Calculated properties

Compound & Symmetry & Method & Density ρ [g/cm3] & Energy above the convex hull of competing phases [meV per atom] & Atomization energy per atom [eV atom⁻¹] & Electronic density of states at the Fermi level N(E$_F$) [per eV per atom] \\
\hline
Al$_2$SiSnSr$_2$ & Imm2 & r2SCAN & 3.84 & 42 & 3.59 & 0.39 \\